When Cr2TiO4 in Fddd is calculated with HSE, the unit cell dimension a is 8.021 Å, the b-axis lattice constant is 8.051 Å and the cell parameter along the c axis is 11.16 Å.